Simulation summary

r2SCAN run on (110)-oriented K3CrH6 surface (Fm-3m), 8.9 Å thin film finished: calculated band gap Eg = 2.40 eV
HSE06 run on Zr6PdTe2 (P-62m), (10-10) surface, 13.3 Å film finished: calculated band gap Eg = 0.00 eV
HSE06 run on (010)-oriented Co2PtNi3 surface (Amm2), 3.9 Å thin film finished: calculated band gap Eg = 0.00 eV
HSE06 run on Nb3V3Pt2 (R32) finished: calculated band gap Eg = 0.00 eV
HSE06 run on (100)-oriented RbClF surface (I4/mmm), 7.9 Å thin film finished: calculated band gap Eg = 3.96 eV
LDA run on NbNi2Si2 (I4/mmm) finished: calculated band gap Eg = 0.00 eV
PBEsol+DMFT run on Co2TeO3Cl2 (P21/m), 2D sheet, 2L finished: calculated band gap Eg = 3.45 eV
LDA run on (110)-oriented Pt2Pd4In surface (C2/m), 10.7 Å thin film finished: calculated band gap Eg = 0.00 eV
AM05 run on (100)-oriented Pd3Bi surface (Pmma), 21.1 Å thin film finished: calculated band gap Eg = 0.00 eV
HISS run on NbMnCoGa (F-43m) (remark: doubtful) finished: calculated band gap Eg = 1.54 eV
HSE06 run on Cr2GaC (R-3m), (11-20) surface, 8.5 Å film finished: calculated band gap Eg = 0.00 eV [observed: bulk Cr2GaC (Cr2AlC type, P63/mmc): band gap 0 eV (a metal, no gap)]
LDA run on Mg4Co (C2/c), (001) surface, 15.6 Å film finished: calculated band gap Eg = 0.00 eV
HSE06 run on CdZn4S2Te3 (Cm) finished: calculated band gap Eg = 1.84 eV
HSE06 run on BaIr4Ge6 (I-42m) finished: calculated band gap Eg = 0.00 eV
HISS run on Sc4CS3 (I4/mmm), (100) surface, 5.0 Å film finished: calculated band gap Eg = 0.00 eV
HSE12 run on marcasite-type RuP2 (Pnnm) finished: calculated band gap Eg = 1.28 eV [observed: optical gap 0.8 eV (single crystal, 298 K, contains 0.85 wt% Sn from flux, optical absorption edge)]
HISS run on (110)-oriented InTaO3 surface (C2/m), 12.5 Å thin film finished: calculated band gap Eg = 2.50 eV
LDA run on Mg2SiO4 (magnesium orthosilicate) (P-3m1) finished: calculated band gap Eg = 4.90 eV [observed: Mg2SiO4 (forsterite, Pnma): band gap 8.4 eV (single crystal)]
HSE06 run on (10-10)-oriented Mg5Y surface (R32), 9.6 Å thin film finished: calculated band gap Eg = 0.00 eV
vdW-DF2 run on Ag2C2N2TeS (Pmn21) finished: calculated band gap Eg = 1.85 eV
LDA run on gamma′-AlCu3 finished: calculated band gap Eg = 0.00 eV
HSE06 run on (110)-oriented B2 CaPd surface, 9.8 Å thin film finished: calculated band gap Eg = 0.00 eV
r2SCAN+D3(BJ) run on Cs3Rb2AuBiSb (R3m) finished: calculated band gap Eg = 1.08 eV
SOGGA run on (010)-oriented YbH2O2Cl surface (P21/m), 5.3 Å thin film (remark: 4f levels left out) finished: calculated band gap Eg = 4.28 eV